Computed values

Crystal	Symmetry	Case	Functional	Remark	Result
Sc$_{5}$CuS$_{8}$	F$\bar{4}$3m	for T = 600 K	r2SCAN meta-GGA	-	median MFP of heat-carrying phonons 26 nm; median group velocity of heat-carrying phonons 2.8 km s⁻¹; median lifetime of the phonons responsible for heat conduction 8.7 ps
InGeSbO$_{6}$	P4$_{2}$nm	for T = 600 K	r2SCAN meta-GGA	-	phononic part of the thermal conductivity 8.7 W/mK; isotope-pure lattice thermal conductivity (LTC) 8.7 W/mK; phonon thermal conductivity κ$_{ph}$ in grains of size 100 nm 6.3 W/mK; lattice thermal diffusivity (D$_{lat}$) 2.6 mm²/s; isochoric heat capacity Cv 3.38 MJ/(m³ K); C$_{v}$-weighted anharmonic phonon linewidth as % of frequency 2.6
TmP$_{5}$	P2$_{1}$/m	for T = 600 K	r2SCAN meta-GGA	-	median MFP of heat-carrying phonons 41 nm; median group velocity of heat-carrying phonons 2.9 km s⁻¹; median lifetime of the phonons responsible for heat conduction 12 ps
Mn7SiO12	I41/acd	at 300 K	r2SCAN+U	-	frequency at 50% cumulative lattice thermal conductivity for 100 nm grains 83 cm^-1; frequency at 90% cumulative lattice thermal conductivity for 100 nm grains 243 cm^-1
Ag$_{2}$Sr$_{2}$SbP	P$\bar{6}$m2	-	r2SCAN+rVV10	-	root-mean-square displacement of Sr along one axis at 298 K 0.104 Å; root-mean-square displacement of Ag along one axis at 298 K 0.121 Å; root-mean-square displacement of Sb along one axis at 298 K 0.106 Å; root-mean-square displacement of P along one axis at 298 K 0.103 Å
Ta$_{2}$SrO$_{6}$	C2/m	-	r2SCAN meta-GGA	-	distance between the nearest tantalum and oxygen atoms 1.82 Å; distance between the nearest strontium and oxygen atoms 2.51 Å
B6As	R-3m	electrons	r2SCAN + spin-orbit coupling	-	thermopower at room temperature for a doping level of 1e+18 cm⁻³ -483 μV/K; thermopower at room temperature for a doping level of 1e+19 cm⁻³ -288 μV/K; thermopower at room temperature for a doping level of 1e+20 cm⁻³ -119 μV/K; thermopower at room temperature for a doping level of 1e+21 cm⁻³ -33 μV/K
HfSc$_{2}$MgS$_{6}$	R3	-	r2SCAN meta-GGA	-	second-order elastic constant C$_{11}$ 132 GPa; second-order elastic constant C$_{12}$ 63.4 GPa; second-order elastic constant C$_{13}$ 58.1 GPa; second-order elastic constant C$_{33}$ 135 GPa; second-order elastic constant C$_{44}$ 41.3 GPa; second-order elastic constant C$_{14}$ -1.9 GPa
antiferroelectric NaCN	Pmmn	-	r2SCAN meta-GGA	-	average phonon frequency of the Na atoms 158 cm^-1; average phonon frequency of the C atoms 530 cm^-1; average phonon frequency of the N atoms 472 cm^-1
BaAg2SiSeS3	P1	-	HSE06 + spin-orbit coupling	-	Seebeck coefficient S (undoped, DOS scattering, 900 K) -522 μV/K
Ag2CdSiTe4	I-42m	at 300 K	r2SCAN+rVV10	-	median MFP of heat-carrying phonons 17 nm; median group velocity of heat-carrying phonons 1.4 km s⁻¹; median lifetime of the phonons responsible for heat conduction 9.6 ps
ScAuCaSe$_{3}$	P2$_{1}$/m	electrons	r2SCAN + spin-orbit coupling	The undoped crystal's own electrons and holes change the coefficient by 10 μV/K or more up to 10²⁰ per cm³ at 300 K, up to 10²⁰ at 600 K and up to 10²⁰ at 900 K, and the second set's often at heavier doping and lower temperature too. Those values, of which some even have their sign reversed, hang on the gap, and on giving electrons and holes the same relaxation time. r2SCAN usually makes a gap too narrow. HSE06 gives these bands a gap of 0.18 eV	thermopower at 600 K for a doping level of 1e+18 cm⁻³ 15 μV/K; thermopower at 600 K for a doping level of 1e+19 cm⁻³ 3 μV/K; thermopower at 600 K for a doping level of 1e+20 cm⁻³ -84 μV/K; thermopower at 600 K for a doping level of 1e+21 cm⁻³ -28 μV/K
Cu3NbTe2Se2	Cmm2	at 600 K	r2SCAN+rVV10	-	cubic anharmonic force as a percentage of the harmonic force at classical thermal displacements 27; 100 × τ$_{4ph}$⁻¹/τ$_{total}$⁻¹ for heat-carrying modes 15; percentage of lattice thermal conductivity from wave-like tunnelling 3
TlTeF$_{5}$	Pnma	-	r2SCAN and r2SCAN+rVV10	-	frequency of the highest polar LO mode 598 cm^-1
CrCaF$_{5}$	C2/c	for T = 300 K	r2SCAN+U	-	median MFP of heat-carrying phonons 3.7 nm; median group velocity of heat-carrying phonons 3.2 km s⁻¹; median lifetime of the phonons responsible for heat conduction 1.4 ps
SnPbTe$_{2}$	R3m	-	r2SCAN+rVV10	-	average on-site force constant of Pb 52 N/m; average on-site force constant of Sn 54 N/m; average on-site force constant of Te 60 N/m